{"formula": "Sc2Hf3NbN6", "sg": "C2/m", "case": "neutral N vacancy (site 1 of 2), 36-atom cell, from the pure elements", "xc": "vdW-DF2", "remark": "doubtful: it includes the strain energy of another functional's geometry", "defect formation energy [eV]": 3.55}
{"formula": "monoclinic MoMg3N4", "sg": "C2/m", "case": "(001) slab, film thickness 12.1 Å", "xc": "AM05", "ionization potential [eV]": 3.99}
{"formula": "Mg2GeO4", "sg": "Pbam", "case": "(010) surface, 13.5 Å film", "xc": "DFT-LDA", "ionization potential [eV]": 6.54}
{"formula": "monoclinic CsAsH", "sg": "C2/m", "xc": "HSE", "shortest distance between two atoms [Å]": 1.542}
{"formula": "tetragonal AlW2V3", "sg": "P4/mmm", "case": "neutral vanadium antisite on the aluminum site, vs. pure elements, 24 atoms/cell", "xc": "HSE", "remark": "doubtful: it includes the strain energy of another functional's geometry", "defect formation energy [eV]": 0.65}
{"formula": "Zr2Ge", "case": "(101)-oriented slab, film thickness ~10 Å", "xc": "DFT-LDA", "work function [eV]": 3.69}
{"formula": "orthorhombic AgPd4", "sg": "Immm", "case": "(001) slab, film thickness 13.8 Å", "xc": "r²SCAN", "density of states within about 0.2 eV of the Fermi level [states/eV per atom]": 1.661}
{"formula": "C", "sg": "Fd-3m", "case": "(111) surface, 4.1 Å film, hydrogen-capped", "xc": "PBEsol+D3(BJ)", "ionization potential [eV]": 3.99}